At the r2SCAN+rVV10 level, La3SnO [No. 44] shows an average partial charge on lanthanum by Bader partitioning of 1.10 e, an average partial charge on tin by Bader partitioning of -1.88 e and an average partial charge on oxygen by Bader partitioning of -1.43 e.
According to r²SCAN, Cs3F5 [Fdd2] has a calculated energy band gap of 1.09 eV.